Relaxed structures from a DFT study of these cases:
- a Si dangling bond (backed by three Si, a centre of the Pb family) with Sb in place of the Si near the interface of SiO2 on Si(001) (model 3)
- a Si dangling bond (backed by three Si, a centre of the Pb family) near the interface of SiO2 on Si(001) (model 3)

They can include metastable forms and reference structures, such as a clean host or a free molecule. Learned potentials proposed many of the starting structures, and made any amorphous part.

A periodic cell (H5O69SbSi132, charge -2), relaxed in r2SCAN:
207
Lattice="10.8886 0 0 0 10.8886 0 0.5359 0.1607 30.0152" pbc="T T T"
O 2.811 8.193 0.159
O 8.318 2.702 0.256
Si 1.662 7.104 0.65
Si 4.405 4.105 0.676
Si 3.93 9.31 0.664
Si 1.302 1.292 0.758
Si 7.25 1.565 0.815
Si 7.461 7.383 0.817
Si 9.143 9.1 0.793
Si 9.43 3.764 0.872
Si 2.819 5.409 1.876
Si 2.836 0.031 2.003
Si 8.333 5.515 1.999
Si 0.09 8.209 2.004
Si 5.574 8.214 1.973
Si 5.681 2.773 2.092
Si 8.296 10.843 2.13
Si 10.923 2.602 2.206
Si 1.485 4.078 3.344
Si 4.216 6.767 3.293
Si 4.226 1.389 3.362
Si 6.986 4.172 3.434
Si 9.716 6.791 3.413
Si 1.455 9.568 3.381
Si 6.834 9.569 3.444
Si 9.617 1.264 3.56
Si 2.852 2.74 4.708
Si 5.553 5.477 4.741
Si 2.85 8.154 4.652
Si 8.276 8.169 4.698
Si 5.525 0.045 4.787
Si 8.284 2.744 4.777
Si 0.163 5.425 4.752
Si 0.139 10.845 4.838
Si 1.497 1.38 6.108
Si 6.909 1.4 6.13
Si 4.201 4.099 6.09
Si 9.676 4.074 6.117
Si 1.519 6.813 6.08
Si 6.928 6.834 6.1
Si 4.164 9.52 6.081
Si 9.62 9.491 6.127
Si 8.293 5.444 7.427
Si 2.857 5.458 7.45
Si 11.01 8.141 7.432
Si 5.551 8.194 7.438
Si 2.828 10.885 7.443
Si 8.278 10.9 7.449
Si 11.02 2.718 7.468
Si 5.551 2.755 7.455
Si 4.187 1.38 8.782
Si 9.639 1.365 8.829
Si 1.497 4.084 8.808
Si 6.936 4.099 8.809
Si 4.208 6.829 8.822
Si 9.657 6.787 8.796
Si 1.457 9.523 8.797
Si 6.899 9.558 8.811
Si 11.014 5.424 10.142
Si 8.275 8.158 10.097
Si 5.528 10.94 10.139
Si 2.86 2.731 10.154
Si 8.276 2.735 10.173
Si 5.586 5.463 10.155
Si 2.825 8.19 10.156
Si 10.997 10.874 10.161
Si 1.502 1.353 11.495
Si 6.857 1.408 11.53
Si 4.231 4.098 11.514
Si 9.662 4.089 11.527
Si 1.488 6.776 11.502
Si 6.952 6.822 11.514
Si 9.598 9.499 11.479
Si 4.168 9.598 11.504
Si 11.042 2.707 12.823
Si 10.937 8.093 12.794
Si 5.562 8.23 12.777
Si 8.187 10.845 12.781
Si 2.896 5.458 12.86
Si 8.307 5.458 12.885
Si 2.833 10.928 12.921
Si 5.543 2.788 12.95
Si 9.581 1.31 14.032
Si 1.408 9.433 14.097
Si 1.552 4.052 14.187
Si 4.271 6.905 14.177
Si 6.854 9.528 14.237
Si 4.185 1.428 14.346
Si 6.957 4.164 14.311
Si 9.645 6.796 14.298
Si 10.854 10.747 15.344
Si 8.366 2.679 15.486
Si 11.085 5.388 15.541
Si 2.788 8.166 15.478
Si 5.746 5.758 15.614
Si 8.24 8.196 15.608
Si 5.566 10.932 15.646
Si 3.024 2.982 15.721
O 1.017 0.887 16.084
Si 10.084 3.66 16.742
Si 4.196 4.635 16.83
Si 1.767 6.555 16.839
Si 7.256 1.167 16.886
Si 9.377 9.762 16.868
Sb 3.679 9.91 17.142
Si 0.789 2.026 17.207
O 2.308 2.615 17.22
Si 6.89 7.13 17.22
O 2.994 5.615 17.405
O 8.329 10.918 17.416
O 4.987 4.015 18.124
H 9.679 4.045 18.109
O 6.739 2.003 18.203
O 1.045 7.204 18.158
O 9.967 9.007 18.215
Si 5.393 8.521 18.392
O 11.175 1.252 18.548
Si 6.287 3.412 18.852
O 7.53 4.463 18.904
O 9.533 6.445 18.943
Si 10.596 7.679 18.909
Si 7.952 6.034 19.106
O 6.07 9.761 19.278
O 4.811 7.486 19.554
Si 10.903 1.23 20.128
O 5.825 3.127 20.366
O 11.042 8.109 20.412
O 9.316 1.163 20.516
O 4.688 0.769 20.731
O 0.651 2.579 20.724
O 7.698 6.318 20.714
Si 5.675 10.376 20.727
O 0.685 10.757 20.723
O 3.247 2.915 21.027
Si 4.577 7.653 21.149
Si 4.725 2.317 21.213
O 1.601 4.938 21.423
Si 10.929 9.411 21.359
O 7.034 10.884 21.423
O 3.05 7.24 21.493
O 4.913 9.194 21.549
Si 8.601 0.225 21.639
Si 1.784 3.317 21.592
O 9.348 9.678 21.625
O 5.525 6.686 22.026
Si 7.022 6.101 22.173
Si 2.341 6.054 22.331
O 6.986 4.539 22.634
O 5.228 2.49 22.749
O 0.785 9.142 22.761
O 8.788 0.911 23.084
O 1.539 2.812 23.106
O 3.481 5.229 23.133
O 1.349 6.683 23.436
O 7.753 6.936 23.36
Si 6.212 3.471 23.588
H 1.984 3.24 23.846
Si 0.678 8.06 23.952
O 10.037 7.746 24.286
O 7.228 2.537 24.425
Si 8.111 1.184 24.519
O 5.34 4.313 24.663
Si 3.933 5.097 24.67
Si 8.598 7.202 24.716
O 7.196 10.788 24.945
O 2.749 4.207 25.339
O 4.082 6.555 25.336
O 1.394 8.636 25.261
O 9.331 1.431 25.548
O 8.742 5.802 25.532
O 7.95 8.347 25.673
O 5.439 8.82 25.755
H 2.857 10.588 25.907
Si 6.888 9.544 25.954
O 0.767 2.687 26.185
Si 4.55 7.641 26.45
Si 2.15 9.426 26.456
Si 10.166 2.227 26.676
Si 2.045 3.563 26.651
O 9.359 3.601 27
Si 8.984 5.184 27.016
O 3.237 8.364 27.065
O 3.138 2.608 27.351
O 5.308 4.139 27.434
O 6.938 10.171 27.45
O 1.075 9.939 27.548
O 1.64 4.775 27.623
O 5.404 6.816 27.556
O 10.204 6.021 27.703
O 5.385 1.429 27.754
O 7.611 5.363 27.838
O 10.361 1.177 27.895
Si 4.588 2.806 28.043
Si 6.03 5.43 28.135
Si 6.156 0.217 28.531
Si 0.583 5.52 28.602
Si 11.038 10.758 28.605
O 9.933 9.747 29.222
O 1.38 6.721 29.322
O 5.094 10.174 29.319
H 7.701 7.3 29.398
O 7.211 0.924 29.514
O 4.434 3.104 29.62
O 10.894 4.434 29.631
O 5.774 5.339 29.731
H 2.358 2.423 29.804
O 1.02 0.346 29.866

A periodic cell (H5O69SbSi132, charge -1, net moment 1 μB), relaxed in r2SCAN:
207
Lattice="10.8886 0 0 0 10.8886 0 0.5359 0.1607 30.0152" pbc="T T T"
O 2.811 8.193 0.156
O 8.317 2.703 0.251
Si 1.66 7.101 0.628
Si 3.931 9.312 0.645
Si 1.294 1.286 0.738
Si 4.403 4.105 0.655
Si 7.249 1.563 0.793
Si 7.455 7.38 0.793
Si 9.142 9.099 0.769
Si 9.431 3.769 0.853
Si 2.819 5.409 1.863
Si 2.834 0.033 1.988
Si 8.327 5.517 1.985
Si 0.091 8.207 1.988
Si 5.575 8.211 1.96
Si 5.678 2.771 2.075
Si 8.296 10.843 2.114
Si 0.038 2.608 2.191
Si 4.226 1.388 3.348
Si 1.485 4.082 3.334
Si 4.217 6.765 3.279
Si 6.983 4.168 3.418
Si 9.714 6.791 3.397
Si 1.454 9.569 3.365
Si 6.836 9.567 3.429
Si 9.622 1.266 3.541
Si 2.849 8.154 4.645
Si 2.852 2.74 4.702
Si 0.161 5.429 4.746
Si 5.553 5.474 4.733
Si 8.276 8.169 4.696
Si 5.527 0.044 4.779
Si 8.286 2.742 4.77
Si 0.14 10.846 4.828
Si 1.497 1.379 6.101
Si 6.909 1.398 6.122
Si 4.202 4.098 6.085
Si 9.675 4.076 6.11
Si 1.517 6.815 6.074
Si 6.926 6.83 6.093
Si 4.166 9.52 6.073
Si 9.622 9.494 6.121
Si 8.292 5.444 7.427
Si 2.857 5.459 7.448
Si 11.011 8.143 7.434
Si 5.551 8.191 7.436
Si 2.829 10.886 7.442
Si 11.021 2.718 7.466
Si 5.553 2.753 7.455
Si 8.279 10.901 7.45
Si 4.188 1.379 8.782
Si 9.641 1.364 8.829
Si 1.497 4.084 8.806
Si 6.935 4.099 8.81
Si 4.21 6.827 8.821
Si 9.658 6.787 8.794
Si 1.459 9.525 8.799
Si 6.899 9.555 8.808
Si 11.015 5.425 10.147
Si 8.275 8.157 10.104
Si 5.53 10.936 10.144
Si 2.86 2.731 10.16
Si 8.277 2.735 10.179
Si 5.585 5.462 10.162
Si 2.827 8.189 10.163
Si 11 10.876 10.169
Si 1.504 1.355 11.505
Si 6.858 1.406 11.533
Si 4.23 4.099 11.523
Si 9.663 4.09 11.534
Si 1.486 6.777 11.506
Si 6.951 6.821 11.521
Si 9.599 9.5 11.484
Si 4.172 9.594 11.512
Si 11.043 2.708 12.84
Si 10.938 8.093 12.807
Si 5.565 8.228 12.795
Si 8.185 10.845 12.794
Si 2.893 5.46 12.876
Si 8.308 5.458 12.9
Si 2.835 10.927 12.935
Si 5.547 2.786 12.963
Si 9.578 1.312 14.046
Si 1.411 9.432 14.11
Si 1.549 4.056 14.206
Si 4.272 6.901 14.192
Si 6.957 4.164 14.325
Si 9.647 6.796 14.313
Si 6.858 9.527 14.252
Si 4.191 1.425 14.36
Si 10.86 10.752 15.361
Si 8.367 2.681 15.509
Si 2.791 8.167 15.498
Si 11.085 5.389 15.565
Si 5.748 5.758 15.635
Si 8.246 8.199 15.628
Si 3.027 2.981 15.739
Si 5.568 10.929 15.667
O 1.024 0.904 16.077
Si 10.088 3.659 16.766
Si 7.257 1.166 16.907
Si 4.198 4.633 16.85
Si 1.769 6.557 16.861
Si 9.386 9.765 16.89
Si 0.795 2.022 17.223
O 2.313 2.615 17.234
Si 6.892 7.134 17.236
Sb 3.676 9.915 17.158
O 2.996 5.614 17.417
O 8.334 10.919 17.427
O 4.989 4.011 18.137
H 9.682 4.044 18.131
O 6.738 2.002 18.217
O 1.05 7.207 18.176
O 9.974 9.007 18.23
Si 5.393 8.527 18.406
O 11.175 1.228 18.544
Si 6.291 3.412 18.87
O 7.533 4.464 18.901
O 9.535 6.446 18.947
Si 10.6 7.68 18.931
Si 7.957 6.032 19.118
O 6.07 9.77 19.281
O 4.81 7.488 19.558
Si 10.908 1.225 20.13
O 5.832 3.13 20.381
O 11.041 8.11 20.431
O 9.321 1.161 20.514
O 4.691 0.773 20.736
O 0.659 2.583 20.698
O 7.697 6.317 20.718
Si 5.677 10.381 20.736
O 0.693 10.758 20.732
O 3.252 2.921 21.025
Si 4.725 2.32 21.224
Si 4.575 7.655 21.156
O 1.601 4.943 21.41
Si 10.935 9.416 21.377
O 7.039 10.885 21.424
O 3.047 7.245 21.492
Si 8.605 0.231 21.645
Si 1.783 3.322 21.581
O 4.916 9.195 21.552
O 9.355 9.685 21.641
O 5.522 6.683 22.026
Si 7.019 6.099 22.178
Si 2.337 6.055 22.326
O 6.986 4.538 22.638
O 5.225 2.492 22.76
O 0.794 9.146 22.775
O 8.786 0.931 23.083
O 1.525 2.814 23.09
O 3.478 5.229 23.125
O 1.346 6.679 23.433
O 7.749 6.94 23.358
Si 6.211 3.474 23.596
H 1.974 3.233 23.832
Si 0.679 8.054 23.957
O 10.036 7.744 24.283
O 7.224 2.542 24.439
Si 8.107 1.187 24.519
O 5.339 4.324 24.665
Si 3.928 5.1 24.663
Si 8.597 7.202 24.712
O 7.194 10.786 24.933
O 2.747 4.202 25.328
O 4.065 6.555 25.335
O 1.389 8.617 25.275
O 8.738 5.799 25.525
O 9.323 1.422 25.555
O 7.952 8.345 25.673
O 5.439 8.818 25.739
Si 6.887 9.541 25.939
H 2.848 10.588 25.889
O 0.763 2.682 26.175
Si 4.547 7.644 26.439
Si 2.152 9.426 26.45
Si 2.041 3.559 26.635
Si 10.164 2.226 26.671
O 9.361 3.601 27.002
Si 8.98 5.182 27.007
O 3.246 8.376 27.068
O 3.131 2.605 27.344
O 5.302 4.14 27.428
O 6.935 10.168 27.437
O 5.405 6.819 27.547
O 1.638 4.772 27.61
O 1.086 9.943 27.553
O 5.383 1.431 27.745
O 10.197 6.023 27.698
O 7.61 5.358 27.836
O 10.366 1.184 27.899
Si 4.581 2.806 28.029
Si 6.028 5.431 28.119
Si 6.156 0.217 28.511
Si 0.582 5.521 28.581
Si 11.035 10.756 28.595
O 9.924 9.741 29.202
O 1.379 6.721 29.307
O 5.095 10.178 29.309
H 7.701 7.301 29.374
O 7.213 0.919 29.499
O 4.426 3.102 29.612
O 10.901 4.439 29.623
O 5.77 5.343 29.72
H 2.348 2.4 29.767
O 0.993 0.328 29.884

A periodic cell (H5O69SbSi132), relaxed in r2SCAN:
207
Lattice="10.8886 0 0 0 10.8886 0 0.5359 0.1607 30.0152" pbc="T T T"
O 2.817 8.192 0.147
O 8.323 2.705 0.237
Si 4.404 4.104 0.628
Si 1.663 7.1 0.601
Si 3.938 9.314 0.621
Si 1.294 1.281 0.711
Si 9.145 9.097 0.741
Si 7.253 1.561 0.765
Si 9.438 3.773 0.825
Si 7.456 7.377 0.762
Si 2.822 5.409 1.843
Si 5.581 8.208 1.938
Si 2.838 0.035 1.966
Si 8.327 5.518 1.962
Si 0.095 8.206 1.965
Si 5.68 2.769 2.05
Si 8.302 10.844 2.091
Si 0.047 2.614 2.168
Si 4.231 1.387 3.326
Si 1.49 4.085 3.315
Si 4.223 6.763 3.258
Si 1.459 9.569 3.341
Si 6.985 4.165 3.393
Si 9.716 6.79 3.373
Si 6.842 9.566 3.405
Si 9.631 1.266 3.514
Si 2.853 8.154 4.631
Si 2.857 2.74 4.689
Si 0.164 5.433 4.732
Si 5.559 5.47 4.718
Si 8.28 8.168 4.687
Si 5.534 0.042 4.763
Si 8.293 2.739 4.755
Si 0.146 10.848 4.812
Si 1.502 1.378 6.087
Si 6.915 1.395 6.108
Si 4.209 4.097 6.072
Si 9.68 4.078 6.096
Si 1.519 6.816 6.062
Si 6.929 6.825 6.078
Si 4.172 9.52 6.059
Si 9.63 9.497 6.107
Si 8.296 5.444 7.425
Si 2.861 5.46 7.445
Si 11.017 8.146 7.433
Si 5.556 8.188 7.432
Si 2.835 10.887 7.438
Si 8.285 10.901 7.449
Si 0.138 2.718 7.462
Si 5.56 2.751 7.453
Si 4.194 1.377 8.781
Si 9.649 1.363 8.827
Si 1.502 4.084 8.804
Si 6.939 4.099 8.81
Si 4.216 6.825 8.819
Si 9.664 6.787 8.792
Si 1.466 9.527 8.799
Si 6.905 9.553 8.804
Si 8.28 8.156 10.114
Si 2.866 2.731 10.168
Si 8.284 2.734 10.188
Si 11.02 5.426 10.154
Si 5.59 5.461 10.171
Si 2.834 8.188 10.172
Si 5.538 10.934 10.151
Si 11.009 10.879 10.178
Si 1.51 1.355 11.518
Si 6.865 1.403 11.54
Si 4.235 4.099 11.534
Si 9.669 4.09 11.544
Si 1.491 6.778 11.514
Si 6.956 6.82 11.531
Si 9.607 9.501 11.492
Si 4.182 9.591 11.522
Si 10.945 8.093 12.824
Si 5.573 8.226 12.814
Si 8.191 10.845 12.811
Si 11.049 2.708 12.86
Si 2.897 5.461 12.893
Si 8.315 5.457 12.919
Si 5.556 2.784 12.978
Si 2.844 10.926 12.951
Si 9.582 1.311 14.062
Si 1.42 9.43 14.125
Si 1.553 4.058 14.225
Si 4.279 6.898 14.209
Si 6.964 4.162 14.342
Si 9.655 6.796 14.33
Si 6.868 9.526 14.269
Si 4.202 1.422 14.376
Si 10.872 10.754 15.379
Si 8.375 2.681 15.531
Si 2.799 8.166 15.517
Si 11.09 5.389 15.588
Si 8.258 8.201 15.645
Si 5.756 5.758 15.652
Si 5.575 10.926 15.685
Si 3.036 2.979 15.755
O 1.038 0.918 16.068
Si 10.098 3.655 16.79
Si 7.264 1.163 16.927
Si 4.206 4.631 16.869
Si 1.777 6.557 16.883
Si 9.4 9.766 16.912
Si 0.807 2.017 17.237
O 2.324 2.612 17.247
Si 6.902 7.135 17.248
Sb 3.68 9.918 17.172
O 3.003 5.612 17.428
O 8.343 10.918 17.438
O 4.998 4.005 18.147
O 6.744 2 18.231
H 9.691 4.039 18.153
O 1.06 7.211 18.192
O 9.984 9.005 18.245
Si 5.401 8.529 18.418
O 11.183 1.201 18.539
Si 6.3 3.41 18.886
O 7.541 4.463 18.897
O 9.544 6.443 18.946
Si 10.608 7.677 18.951
Si 7.968 6.028 19.127
O 6.075 9.775 19.281
O 4.817 7.486 19.557
Si 10.919 1.214 20.13
O 5.843 3.132 20.395
O 11.044 8.104 20.449
O 9.332 1.153 20.507
O 4.701 0.774 20.739
O 0.673 2.58 20.673
O 7.702 6.315 20.719
Si 5.685 10.382 20.743
O 0.705 10.751 20.737
O 3.26 2.921 21.024
Si 4.732 2.32 21.234
Si 4.578 7.653 21.158
O 1.605 4.941 21.395
Si 10.945 9.415 21.393
O 7.05 10.88 21.425
O 3.049 7.245 21.485
Si 8.615 0.233 21.647
Si 1.787 3.321 21.569
O 4.922 9.193 21.55
O 9.367 9.689 21.658
O 5.526 6.678 22.023
Si 7.022 6.096 22.18
Si 2.341 6.05 22.316
O 6.995 4.536 22.638
O 5.23 2.49 22.769
O 0.808 9.145 22.788
O 8.791 0.951 23.076
O 1.516 2.811 23.075
O 3.485 5.223 23.11
O 1.354 6.67 23.429
O 7.751 6.944 23.354
Si 6.217 3.476 23.6
H 1.97 3.222 23.817
Si 0.688 8.041 23.96
O 10.044 7.729 24.279
O 7.227 2.546 24.45
Si 8.11 1.19 24.513
Si 3.931 5.101 24.648
O 5.346 4.334 24.663
Si 8.602 7.198 24.705
O 7.199 10.783 24.916
O 2.752 4.196 25.311
O 4.058 6.556 25.325
O 1.391 8.595 25.286
O 8.731 5.792 25.517
O 9.324 1.412 25.557
O 7.963 8.344 25.667
O 5.447 8.813 25.716
Si 6.893 9.537 25.917
H 2.847 10.584 25.865
O 0.765 2.68 26.161
Si 4.554 7.644 26.42
Si 2.163 9.422 26.44
Si 2.044 3.556 26.614
Si 10.169 2.223 26.66
O 9.368 3.598 27
Si 8.98 5.176 26.995
O 3.264 8.384 27.066
O 3.13 2.603 27.332
O 5.304 4.138 27.418
O 6.938 10.164 27.419
O 5.415 6.819 27.529
O 1.644 4.772 27.591
O 1.106 9.945 27.553
O 5.386 1.432 27.73
O 10.196 6.023 27.687
O 7.616 5.351 27.837
O 10.378 1.188 27.896
Si 4.581 2.804 28.01
Si 6.032 5.431 28.1
Si 6.161 0.215 28.484
Si 0.588 5.522 28.554
Si 11.04 10.754 28.579
O 9.924 9.734 29.179
O 1.382 6.724 29.285
H 7.703 7.303 29.344
O 5.102 10.18 29.293
O 7.22 0.914 29.479
O 4.424 3.097 29.597
O 10.915 4.444 29.61
H 2.343 2.382 29.726
O 5.767 5.347 29.704
O 0.977 0.313 29.892

A periodic cell (H5O69SbSi132), relaxed in HSE06:
207
Lattice="10.8886 0 0 0 10.8886 0 0.5359 0.1607 30.0152" pbc="T T T"
O 2.829 8.19 0.182
O 8.325 2.711 0.276
Si 4.416 4.118 0.644
Si 1.677 7.098 0.629
Si 1.304 1.277 0.731
Si 3.947 9.312 0.651
Si 7.258 1.565 0.791
Si 7.472 7.382 0.802
Si 9.161 9.106 0.768
Si 9.442 3.776 0.857
Si 2.84 5.416 1.87
Si 2.838 0.027 1.992
Si 8.335 5.52 1.996
Si 0.105 8.205 1.988
Si 5.592 8.211 1.966
Si 5.681 2.772 2.068
Si 8.31 10.848 2.113
Si 0.057 2.612 2.187
Si 4.234 1.388 3.342
Si 1.5 4.087 3.33
Si 4.234 6.768 3.283
Si 6.987 4.166 3.414
Si 9.726 6.794 3.395
Si 1.464 9.566 3.366
Si 6.851 9.571 3.425
Si 9.639 1.27 3.533
Si 2.863 2.741 4.702
Si 0.175 5.434 4.746
Si 5.566 5.472 4.737
Si 2.86 8.155 4.65
Si 8.287 8.171 4.7
Si 5.539 0.047 4.775
Si 8.298 2.741 4.768
Si 0.151 10.849 4.828
Si 1.507 1.381 6.098
Si 6.92 1.399 6.118
Si 4.213 4.099 6.084
Si 9.686 4.081 6.104
Si 1.527 6.817 6.075
Si 6.936 6.829 6.09
Si 4.179 9.525 6.07
Si 9.634 9.5 6.119
Si 8.302 5.447 7.43
Si 0.134 8.148 7.438
Si 5.561 8.192 7.438
Si 2.84 10.89 7.444
Si 0.142 2.721 7.467
Si 5.566 2.754 7.458
Si 2.866 5.461 7.453
Si 8.288 10.904 7.455
Si 4.199 1.381 8.783
Si 9.652 1.367 8.828
Si 1.506 4.087 8.806
Si 6.945 4.102 8.81
Si 4.22 6.829 8.821
Si 9.668 6.791 8.792
Si 1.47 9.53 8.799
Si 6.909 9.557 8.806
Si 8.284 8.159 10.11
Si 5.542 10.938 10.149
Si 2.87 2.734 10.164
Si 8.286 2.737 10.186
Si 11.024 5.431 10.152
Si 5.594 5.465 10.166
Si 2.836 8.192 10.169
Si 11.012 10.882 10.173
Si 1.514 1.358 11.507
Si 6.868 1.407 11.537
Si 4.239 4.103 11.524
Si 9.671 4.096 11.534
Si 1.493 6.783 11.511
Si 6.959 6.824 11.521
Si 9.61 9.505 11.483
Si 4.183 9.597 11.513
Si 11.052 2.713 12.841
Si 10.947 8.1 12.815
Si 5.572 8.23 12.798
Si 8.195 10.846 12.8
Si 2.902 5.464 12.88
Si 8.315 5.462 12.904
Si 2.845 10.931 12.94
Si 5.555 2.789 12.967
Si 9.589 1.317 14.042
Si 1.423 9.438 14.114
Si 1.554 4.06 14.202
Si 4.282 6.902 14.192
Si 6.962 4.17 14.324
Si 9.651 6.802 14.312
Si 6.866 9.527 14.251
Si 4.2 1.425 14.361
Si 10.867 10.759 15.363
Si 8.376 2.687 15.498
Si 2.805 8.17 15.498
Si 11.092 5.395 15.554
Si 5.756 5.764 15.637
Si 8.242 8.195 15.628
Si 3.027 2.981 15.736
Si 5.577 10.928 15.662
O 1.023 0.903 16.088
Si 10.095 3.665 16.75
Si 4.201 4.634 16.843
Si 7.265 1.173 16.895
Si 1.774 6.56 16.855
Si 9.385 9.765 16.877
Sb 3.693 9.919 17.142
Si 0.798 2.029 17.226
O 2.314 2.618 17.222
Si 6.894 7.136 17.243
O 2.999 5.616 17.396
O 8.338 10.923 17.399
O 5.002 4.014 18.116
H 9.674 4.067 18.102
O 6.747 2.018 18.19
O 1.046 7.209 18.157
O 9.978 9.001 18.2
Si 5.395 8.537 18.41
O 11.171 1.259 18.55
Si 6.296 3.417 18.861
O 7.536 4.47 18.888
O 9.538 6.456 18.938
Si 10.603 7.686 18.921
Si 7.967 6.03 19.124
O 6.061 9.785 19.272
O 4.815 7.503 19.555
Si 10.914 1.245 20.139
O 5.828 3.13 20.363
O 11.049 8.134 20.408
O 9.332 1.181 20.526
O 4.697 0.778 20.733
O 0.669 2.6 20.701
O 7.712 6.307 20.718
Si 5.683 10.39 20.734
O 0.7 10.774 20.721
O 3.257 2.925 21.029
Si 4.729 2.324 21.219
Si 4.589 7.665 21.156
O 1.615 4.95 21.423
Si 10.942 9.432 21.363
O 7.051 10.888 21.405
O 3.066 7.246 21.489
O 4.925 9.205 21.546
Si 8.612 0.239 21.642
Si 1.792 3.331 21.588
O 9.364 9.698 21.623
O 5.55 6.705 22.02
Si 7.036 6.105 22.181
Si 2.351 6.067 22.33
O 6.983 4.549 22.643
O 5.238 2.496 22.747
O 0.796 9.157 22.759
O 8.783 0.92 23.086
O 1.533 2.816 23.091
O 3.489 5.246 23.133
O 1.362 6.703 23.429
O 7.779 6.936 23.356
Si 6.213 3.476 23.592
H 1.969 3.239 23.835
Si 0.691 8.075 23.948
O 10.055 7.758 24.291
O 7.228 2.545 24.429
Si 8.109 1.194 24.518
O 5.333 4.309 24.666
Si 3.935 5.101 24.666
Si 8.618 7.215 24.711
O 7.197 10.8 24.95
O 2.746 4.215 25.331
O 4.089 6.55 25.344
O 1.405 8.654 25.256
O 9.327 1.44 25.549
O 8.761 5.82 25.536
O 7.962 8.359 25.661
O 5.452 8.817 25.749
Si 6.895 9.547 25.94
H 2.867 10.609 25.907
O 0.774 2.684 26.183
Si 4.558 7.644 26.439
Si 2.167 9.438 26.443
Si 2.049 3.564 26.633
Si 10.171 2.232 26.663
O 9.378 3.611 27.005
Si 8.995 5.19 27.008
O 3.253 8.378 27.056
O 3.146 2.621 27.343
O 5.331 4.138 27.438
O 6.935 10.17 27.443
O 1.642 4.766 27.62
O 5.407 6.819 27.556
O 1.099 9.942 27.554
O 10.207 6.024 27.717
O 5.385 1.436 27.772
O 7.625 5.372 27.838
O 10.369 1.179 27.886
Si 4.591 2.816 28.031
Si 6.044 5.438 28.116
Si 6.166 0.22 28.515
Si 0.594 5.519 28.585
Si 11.043 10.758 28.581
O 9.941 9.742 29.208
O 1.398 6.71 29.32
O 5.117 10.184 29.333
H 7.723 7.298 29.386
O 7.226 0.919 29.506
O 4.42 3.125 29.611
O 10.915 4.453 29.645
O 5.789 5.349 29.721
H 2.388 2.383 29.774
O 0.99 0.337 29.878
